First-principles data

GFN1-xTB (tight binding) gives monoclinic Ga₂O₃ (+1% biaxial strain parallel to (001)) a strain energy per atom of 1.757 meV per atom and a direction-averaged in-plane stress σ_ip (positive for tension) of 2.456 GPa.